r2SCAN run on FeCoGa2 (P4/mmm, no. 123) finished: crystal density = 8.75 g cm⁻³, energy relative to competing phases = 128 meV per atom, E_coh = 3.83 eV/atom, Fermi-level density of states = 0.34 per eV per atom
r2SCAN+rVV10 run on CuAu-ordered copper gallium disulfide (P-4m2, no. 115) finished: crystal density = 4.47 g cm⁻³, energy relative to competing phases = 10 meV per atom, E_coh = 4.03 eV/atom [experimental value: CuGaS2 (chalcopyrite, I-42d): density = 4.35 g/cm³]
r2SCAN+rVV10 run on LiCaMgInTe4 (I-4) finished: crystal density = 4.04 g cm⁻³, energy relative to competing phases = 106 meV per atom, E_coh = 3.29 eV/atom
r2SCAN run on lanthanum oxytelluride (La2O2Te) (I4/mmm, no. 139) finished: crystal density = 6.47 g cm⁻³, energy relative to competing phases = -219 meV per atom, E_coh = 6.47 eV/atom